Calculated properties

Task: estimate the DFT-PBEsol result for wakefieldite (VYO4) (uniaxial strain ε = -1.5% along [110]).
Answer: strain-induced change in total energy 0.597 meV per atom and stress along the uniaxial loading direction (positive for tension) -0.886 GPa

Q: What does PET-OMat-S (machine-learned potential) give for AlTi (P-6m2, hexagonal) (biaxially strained by -1.6% in the (11-20) plane) (remark: without LO-TO splitting)?
A: The highest optical phonon frequency at Γ is 356 cm-1.

Q: What does optB88-vdW give for IrSi2 (Fm-3m, cubic) (+2.4% [001] uniaxial strain, lateral dimensions fixed)?
A: The calculated energy gap is 0.00 eV.

Q: What does DFT (LDA) give for wurtzite AlSb (P63mc) (+1.5% biaxial strain in the (0001) plane) (remark: doubtful)?
A: The average electronic part of the relative permittivity is 11.80.
Measurements on unstrained AlSb (F-43m) find an electronic permittivity of 10 (300 K).

Q: What does PBE+D3(BJ) give for VSe2 (R3m, rhombohedral)?
A: The ρ is 6.086 g/cm3, the mean NN distance is 2.477 Å, the a-axis lattice constant is 3.297 Å, the cell length c is 18.16 Å and the mean V-site bond distance (CN = 6) is 2.478 Å.

Task: estimate the DFT (LDA) result for NbSnS4 (P-6m2) (remark: without LO-TO splitting).
Answer: highest optical phonon frequency at Γ 367 cm-1

Task: estimate the SevenNet-l3i5 (machine-learned potential) result for Al5GaN6 (P31m, trigonal) (biaxially strained by -1% in the (11-20) plane).
Answer: V/N 10.7 Å3/atom

Task: estimate the PET-OMat-S (machine-learned potential) result for MoZrCSi (R3m, rhombohedral).
Answer: heat of formation -0.38 eV/atom

Q: What does PET-OMat-S (machine-learned potential) give for W4Ti (Fmmm, orthorhombic) (biaxially strained by +0.8% in the (001) plane)?
A: The V/N is 16.3 Å3/atom.

Task: estimate the optB88-vdW result for CaScGa8 (C2/m) (on the lattice of BaScGa8) (remark: doubtful).
Answer: density of states within about 0.2 eV of the Fermi energy 0.440 states/eV per atom

Q: What does MACE-MPA-0 (machine-learned potential) give for VCr3TaN5 (Cm, monoclinic) (uniaxial strain ε = +2.4% along [010])?
A: The strain-induced change in total energy is 5.114 meV per atom and the stress along the uniaxial loading direction (positive for tension) is 7.523 GPa.

Q: What does PBE+D3(BJ) give for SnPbBa2F8 (P4mm, tetragonal)?
A: The directionally averaged hole effective mass (harmonic mean) is 1.960 mₑ.